Calculated properties

an adatom of Sc on free-standing monolayer h-BN / DFT-HSE06 (remark: not checked against measurements) / binding energy of the free neutral atom to the sheet (positive if bound): 0.03 eV
an adatom of F on free-standing monolayer PdS2 (pentagonal) / DFT-HSE06 (remark: not checked against measurements) / binding energy of the free neutral atom to the sheet (positive if bound): 1.52 eV